{"compound": "Na2Li3RuO4", "space_group": "C2", "method": "SevenNet-0 (machine-learned potential)", "G_VRH [GPa]": 22.66, "VRH-averaged elastic modulus E [GPa]": 60.44, "maximum zone-centre vibrational frequency of the computational cell [cm^-1]": 555.0, "excess enthalpy over a mechanical mixture of C2/m Li5RuO4 and C2/m Na5RuO4 [meV atom⁻¹]": 32.36, "polycrystalline Poisson's ratio ν (Hill average)": 0.334, "aggregate compressional wave velocity VP [km/s]": 5.320}
{"compound": "Ga4BAs5", "space_group": "R3m", "system": "neutral vacancy on the As sublattice (V_As) (site 3 of 5), 70 atoms/cell", "method": "PBEsol", "remark": "doubtful: the moment doesn't fit the electron count, so bands are partly filled on this k-mesh", "net spin magnetic moment per cell [μB]": 0.778, "largest local magnetic moment (spin contribution) [μB]": 0.121}
{"compound": "PdCoO2 delafossite", "method": "PBEsol+DMFT", "largest long-lived d-shell local moment in the paramagnetic state [μB]": 0.094, "largest instantaneous d-shell magnetic moment [μB]": 1.030}
{"compound": "MnFeAs(110) slab", "space_group": "F-43m", "system": "thickness t = 3.8 Å", "method": "PBEsol", "remark": "doubtful", "γ_surf [J m-2]": 1.89}
{"compound": "bcc Fe", "system": "substitutional Si (Si_Fe), 1/32 substitution", "method": "PBEsol", "ΔE_sub [eV]": -1.43}
{"compound": "Sn2PbP2Se6", "space_group": "P-3", "method": "PET-OMAD-S (machine-learned potential)", "elastic Debye temperature θD [K]": 160.2}
{"compound": "Cd3Zn2Se2Te3", "space_group": "R3m", "method": "Stillinger-Weber (force field)", "remark": "without LO-TO splitting", "top zone-centre optical mode [cm^-1]": 293}
{"compound": "IrCoZn", "space_group": "I4mm", "system": "Fe substituting for Co, 1 in 9", "method": "PBEsol", "unit cell dimension a [Å]": 2.668, "lattice constant c [Å]": 10.60, "average nearest-neighbor distance at the 12-coordinate dopant site [Å]": 2.583, "ΔV_atom/V_atom [%]": 0.185}